[DFT (PBE)] W6C5 [C2/m, #12]: density of states within about 0.4 eV of the Fermi energy = 0.346 states/eV per atom
[DFT (PBEsol)] TiMoAl4 [Amm2], +2% biaxial strain in the (010) plane: unit-cell parameter a = 4.031 Å, b-axis length = 3.766 Å, length of lattice vector c = 12.24 Å, mass density = 4.500 g cm⁻³, average nearest-neighbor distance ⟨d_NN⟩ = 2.674 Å, shortest Al–neighbor distance in the first coordination shell = 2.649 Å
[DFT (PBEsol)] TiTa3Co8 [P-4m2, #115]: mass density = 12.18 g cm⁻³, average nearest-neighbor distance ⟨d_NN⟩ = 2.464 Å, unit-cell parameter a = 4.678 Å, length of lattice vector c = 6.617 Å, ⟨d_NN⟩ (Ta site, 16-fold coordination) = 2.775 Å
[SevenNet-l3i5 (machine-learned potential)] ScY2AlO6 [R3, #146] (remark: without LO-TO splitting): highest optical phonon frequency at Γ = 627 cm⁻¹
[MACE-MPA-0 (machine-learned potential)] ZnTe [P6422, #181], under biaxial strain of +2.25% in the (0001) plane, other dimensions fixed: frequency of the lowest Γ-point optical mode (negative values denote imaginary frequencies) = 41.10 cm⁻¹
[DFT (PBE)] mu-Nb7Co6, uniaxially strained by -0.5% along [0001]: density of states within about 0.4 eV of the Fermi energy = 1.046 states/eV per atom
[PET-OMAD-S (machine-learned potential)] ordered Ta0.5Nb0.5N [Pc, #7]: frequency of the lowest Γ-point optical mode (negative values denote imaginary frequencies) = 151.2 cm⁻¹
[r²SCAN+rVV10] NbCrPb [P-62m, #189]: magnetization M = 0.8 μ_B/atom
[hybrid DFT (HSE06)] TiVO3 [R3c, #161]: largest on-site spin moment = 1.380 μ_B
[DFT (PBE)] Cd5Se2Te3 [I-4m2], at 3 GPa: orientationally averaged effective hole mass (harmonic average) = 0.153 m₀
[PET-MAD-S 1.6 (machine-learned potential)] MgInS2I [P2/m, #10]: formation energy = -0.9 eV atom⁻¹
[DFT (LDA)] GaAlNAs [P3m1]: volume = 16 Å³ per atom
[DFT (LDA)] SrAgSCl [P4/nmm]: calculated E_g (direct) = 1.032 eV
[DFT (r2SCAN)] B3P2N, two-dimensional (2D) nanosheet: E_vac − E_CBM = 3.3 eV
[DFT (PBEsol)] Fe2CoNi [P4/mmm, #123]: unit-cell parameter a = 2.886 Å, length of lattice vector c = 15.84 Å, mass density = 8.663 g cm⁻³, average nearest-neighbor distance ⟨d_NN⟩ = 2.426 Å
[PW91] ZnAl2P2I2 [C2, #5], -2% (001) biaxial strain: calculated band gap = 1.2 eV
[Stillinger-Weber (force field)] ordered MoSe1.75S0.25, two-dimensional (2D) nanosheet, biaxial in-plane strain ε = +2%: ΔE vs. the undeformed cell = 9.856 meV/atom, average in-plane stress (tensile positive) = 2.420 N/m
[DFT (LDA)] Sc2AlN3 [R3, #146] (remark: doubtful: it includes the strain energy of another functional's geometry): formation energy = -2.1 eV atom⁻¹
[DFT (PBEsol)] TiWRu3Ni3 [Pmm2], +4.5% biaxial strain in the (100) plane: volume = 13 Å³ per atom
[PBE+U] Rb3CoO3 [P21/c, #14]: magnetization M = 0.0 μ_B/atom
[DFT (PBE)] K2PbBr6 [P4/mnc, #128]: volume = 36 Å³ per atom
[DFT (PBE)] NbWO4 [Cmmm, #65] (remark: without LO-TO splitting): highest optical phonon frequency at Γ = 658 cm⁻¹
[DFT (PBE)] BiInGa2O6 [R-3, #148], R-3 ordered phase, 100% dissimilar pairs: volume = 12 Å³ per atom
[SevenNet-0 (machine-learned potential)] orthorhombic BaF2 [Pnma]: formation energy = -3.8 eV atom⁻¹ [experiment: BaF2 (Fm-3m): formation enthalpy = -287.9 kcal/mol, or -4.162 eV/atom (298 K)]